Crystal, Symmetry, Case, Method, Average DOS within approximately ±0.2 eV of the Fermi level [states/eV per atom], Fermi velocity averaged over the Fermi surface [10⁵ m/s]
SnZrS2, R-3m, at 1 GPa, PBEsol, 0.556, 5.500